Simulation summary

Formula  Symmetry  Case  Method  Remark  Result
Hf10Ga6C  P-31m, No. 162  (10-11) face, 8.7 Å film  PBEsol  -  density of states within about 0.2 eV of the Fermi level 0.929 states/eV per atom
Mg2Au3Ag3  Immm, No. 71  (010) face, 9.6 Å film  r²SCAN+D4  doubtful  density of states within about 0.2 eV of the Fermi level 0.299 states/eV per atom
FeNi2  Cmcm, No. 63  (001) face, 3.5 Å film  HISS  doubtful: the cells may be in different spin or electronic states, so their differences needn't come from the stated change  density of states within about 0.2 eV of the Fermi level 0.177 states/eV per atom; spin polarisation near the Fermi level 18.32 %; largest spin moment on one atom 3.446 μB
UCuPO  P4/nmm  (100) surface, 5.6 Å film  r²SCAN  -  density of states within about 0.2 eV of the Fermi level 0.250 states/eV per atom; spin polarisation near the Fermi level 40.19 %; largest spin moment on one atom 2.140 μB
Pt3Cu4  I4/mmm, No. 139  (100) face, 5.5 Å film  BEEF-vdW  -  density of states within about 0.2 eV of the Fermi level 0.738 states/eV per atom
MgCd4O5  I4/mmm, No. 139  -  PBEsol  -  density of states within about 0.2 eV of the Fermi level 0.166 states/eV per atom
Sr3CaZn2  P4/mmm  (110) surface, 5.5 Å film  HSE12s  doubtful  density of states within about 0.2 eV of the Fermi level 0.791 states/eV per atom
ScAgGe  P-62m, No. 189  (10-10) face, 19.7 Å film  PBEsol  -  density of states within about 0.2 eV of the Fermi level 0.336 states/eV per atom
Y3Si  -  (010) film, about 14 Å thick  BEEF-vdW  -  density of states within about 0.2 eV of the Fermi level 1.207 states/eV per atom
CaZn3Al  I4mm, No. 107  (100) face, 4.2 Å film  PBEsol  -  density of states within about 0.2 eV of the Fermi level 0.640 states/eV per atom
Y2Ge3  Immm, No. 71  -  BEEF-vdW  -  density of states within about 0.2 eV of the Fermi level 0.373 states/eV per atom
AgIn  -  (100) surface slab, about 13 Å thick (on the ordered crystal's own axes), with Sn for the outermost In  HSE12s  -  density of states within about 0.2 eV of the Fermi level 0.369 states/eV per atom